Q: What does r²SCAN give for an In atom (bonded to 6 O at 2.12 to 2.29 Å) in amorphous InGaZnO4 of low density (5.24 g/cm³) (defect-free, quenched sample 7) (remark: such values missed their lab check, which had only other elements; a learned potential made the glass)?
A: The quadrupole coupling C_Q of ¹¹⁵In is 181 MHz and the field-gradient asymmetry η is 0.86.

Q: What does r²SCAN give for an In atom (bonded to 5 O; 3.91 Å from the defect) (the lower in coupling of 2 such) at an O vacancy (charge 0; the missing O was bonded to 2 In and 3 Zn; nearest metals Zn at 2.0 Å, In at 2.0 Å, Zn at 2.1 Å, In at 2.2 Å and Zn at 2.5 Å) in amorphous indium-zinc oxide (1:2 In:Zn) (remark: such values missed their lab check, which had only other elements; a learned potential made the glass; it may ionize in a larger cell)?
A: The quadrupole coupling C_Q of ¹¹⁵In is -197 MHz and the field-gradient asymmetry η is 0.55.

Task: estimate the LAK on r2SCAN geometries result for an In atom (bonded to 6 O; 3.65 Å from the defect) at an O vacancy holding one H (charge -1; as H on metal; the missing O was bonded to 3 In and 1 Ga; nearest metals Ga at 1.6 Å, In at 2.3 Å, In at 2.6 Å, In at 3.0 Å and In at 3.6 Å) in amorphous In-Ga oxide (In:Ga = 3:1) (remark: such values missed their lab check, which had only other elements; a learned potential made the glass; it may ionize in a larger cell; metals trap two of the electrons, and in HSE06 such forms are almost never as stable as charge +1).
Answer: quadrupole coupling C_Q of ¹¹⁵In 77 MHz

Task: estimate the LAK on r2SCAN geometries result for an In atom (bonded to 5 O at 2.07 to 2.18 Å) (the higher in coupling of 2 such) in amorphous In-Ga-Zn oxide (In:Ga:Zn = 3:1:2) (defect-free, quenched sample 5) (remark: such values missed their lab check, which had only other elements; a learned potential made the glass).
Answer: quadrupole coupling C_Q of ¹¹⁵In 201 MHz

Task: estimate the LAK on r2SCAN geometries result for an In atom (bonded to 5 O and 1 H; to 6 O without the defect; 2.02 Å from the defect) at an O vacancy holding one H (charge -1; as H on metal; the missing O was bonded to 3 In and 1 Zn; nearest metals In at 1.9 Å, Zn at 2.3 Å, In at 2.3 Å, In at 2.5 Å and In at 3.7 Å) in amorphous oxide with a metal composition of In:Ga:Zn = 5:1:3 (remark: such values missed their lab check, which had only other elements; a learned potential made the glass; it may ionize in a larger cell; metals trap two of the electrons, and in HSE06 such forms are almost never as stable as charge +1).
Answer: quadrupole coupling C_Q of ¹¹⁵In 90 MHz

Task: estimate the LAK on r2SCAN geometries result for an In atom (bonded to 5 O and 1 H; to 6 O without the defect; 1.97 Å from the defect) at an O vacancy holding one H (charge +1; as H on metal; the missing O was bonded to 2 In and 1 Ga; nearest metals In at 1.9 Å, In at 2.1 Å, Ga at 2.6 Å, Ga at 3.1 Å and Ga at 3.3 Å) in amorphous indium-gallium oxide (2:1 In:Ga) (remark: such values missed their lab check, which had only other elements; a learned potential made the glass; the sign means little, as η is near 1).
Answer: quadrupole coupling C_Q of ¹¹⁵In -191 MHz

Task: estimate the LAK on r2SCAN geometries result for an In atom (bonded to 5 O; 2.85 Å from the defect) at interstitial H (charge +1; as a hydroxyl; nearest metals In at 2.5 Å, In at 2.7 Å, In at 2.8 Å, In at 2.8 Å and In at 2.9 Å) in amorphous indium-zinc oxide (5:1 In:Zn) (remark: such values missed their lab check, which had only other elements; a learned potential made the glass).
Answer: quadrupole coupling C_Q of ¹¹⁵In 251 MHz

Q: What does LAK on r2SCAN geometries give for an In atom (neighbours O at 2.08, 2.10, 2.12 and 2.12 Å; H at 1.82 Å; nearest metal In at 3.08 Å; 1.82 Å from the defect) at interstitial H (charge -1; as H on metal; nearest metals In at 1.8 Å, In at 1.9 Å, Zn at 2.2 Å, Zn at 2.9 Å and Zn at 3.2 Å) in amorphous oxide with a metal composition of In:Ga:Zn = 1:1:2 (remark: such values missed their lab check, which had only other elements; a learned potential made the glass; usually not the lowest form at this charge; includes a lasting rearrangement of the glass; the sign means little, as η is near 1)?
A: The quadrupole coupling C_Q of ¹¹⁵In is 127 MHz and the field-gradient asymmetry η is 0.90.